Calculated properties

LiAgBiNbO6 [R3]
functional: r2SCAN meta-GGA
remark: doubtful: it includes the strain energy of another functional's geometry
energy of mixing from Li2BiNbO6 and Ag2BiNbO6 in the R3 structure: 6.902 meV/atom